Simulation summary

Crystal & Space group & Case & Functional & Change in total cell magnetization due to one vacancy [μ_B] \\
\hline
tetragonal CdLi$_2$S$_4$Si & I$\bar{4}$2m, #121 & neutral missing Cd atom (v$_{\mathrm{Cd}}$) & r2SCAN+rVV10 & 0.00 \\
orthorhombic CuLi$_7$N$_4$Sr$_2$ & Imm2, #44 & neutral missing N atom (v$_{\mathrm{N}}$) & r²SCAN & 0.00 \\
Sr2CdAs2 & Cmc21 & neutral Cd vacancy & r²SCAN & 0.00 \\
monoclinic CuLiO$_2$ & C2/m, #12 & neutral missing O atom (v$_{\mathrm{O}}$) & r²SCAN & 0.00 \\
β-Ag$_2$MoO$_4$ & - & neutral missing O atom (v$_{\mathrm{O}}$) & r²SCAN & 0.00 \\
ZnS2 & P-421m & neutral Zn vacancy & r²SCAN & 0.00 \\
tetragonal Cu$_2$LiSe$_4$V & P$\bar{4}$2m, #111 & neutral missing Se atom (Va$_{\mathrm{Se}}$) & r2SCAN+rVV10 & 0.00 \\
cubic AlBa$_2$NbO$_6$ & Fm$\bar{3}$m, #225 & neutral missing O atom (v$_{\mathrm{O}}$) & r²SCAN & 0.00 \\
LiAgO & I4/mmm & neutral Ag vacancy & r²SCAN & 0.00 \\
CsAlSe2 & C2/c & neutral Al vacancy & r²SCAN & 1 \\
rhombohedral AlB$_2$O$_6$Sc & R$\bar{3}$, #148 & neutral missing O atom (v$_{\mathrm{O}}$) & r²SCAN & 0.00 \\
orthorhombic CuHfS$_3$Tl & Cmcm, #63 & neutral missing S atom (v$_{\mathrm{S}}$) & r2SCAN+rVV10 & 0.00 \\
K2NiF4-type CoO$_4$Sr$_2$ & - & neutral missing O atom (v$_{\mathrm{O}}$) & r2SCAN+U & 2 \\
monoclinic As$_2$O$_7$Zr & C2/c, #15 & neutral missing O atom (v$_{\mathrm{O}}$) & r²SCAN & 0.00 \\
orthorhombic NiRuSc & Imma, #74 & neutral missing Ni atom (v$_{\mathrm{Ni}}$) & r²SCAN & 1.07 \\
orthorhombic Al$_3$B$_2$LiO$_8$ & Pmc2$_1$, #26 & neutral missing B atom (v$_{\mathrm{B}}$) & r²SCAN & 1 \\